Simulation summary

Compound, Symmetry, Method, Computed electronic band gap [eV]
Mg4In14Sb17, "P3m1, #156", r²SCAN+rVV10, 0.00
Na15CaIn4O9F11, Pm, r2SCAN meta-GGA, 0.67